Simulation summary

ceria (CeO2) [Fm-3m], Sr on Ce's site; DFT-HSE06; dNN(Sr–O) at q = +2 2.44 Å; off-centre displacement of the Sr atom at charge +2 0.00 Å; dNN(Sr–O) at q = 0 2.45 Å; off-centre displacement of the Sr atom at charge 0 0.06 Å; dNN(Sr–O) at q = -2 2.51 Å; off-centre displacement of the Sr atom at charge -2 0.00 Å
tetragonal perovskite BaTiO3, Sr dopant on a Ba site (Sr_Ba); DFT-HSE06 (remark: the perfect host is probably unstable at 0 K); dNN(Sr–O) at q = 0 2.68 Å; off-centre displacement of the Sr atom at charge 0 0.09 Å
B-Nb2O5 [C2/c, monoclinic], Sr dopant on a Nb site (Sr_Nb); DD-RSH-CAM; dNN(Sr–O) at q = +3 2.32 Å; off-centre displacement of the Sr atom at charge +3 0.35 Å; dNN(Sr–O) at q = +1 2.33 Å; off-centre displacement of the Sr atom at charge +1 0.42 Å; dNN(Sr–O) at q = 0 2.32 Å; off-centre displacement of the Sr atom at charge 0 0.33 Å
MgAl2O4 spinel, Sr dopant on a Mg site (Sr_Mg); DD-RSH-CAM; dNN(Sr–O) at q = +2 2.22 Å; off-centre displacement of the Sr atom at charge +2 0.39 Å; dNN(Sr–O) at q = +1 2.18 Å; off-centre displacement of the Sr atom at charge +1 0.08 Å; dNN(Sr–O) at q = 0 2.17 Å; off-centre displacement of the Sr atom at charge 0 0.01 Å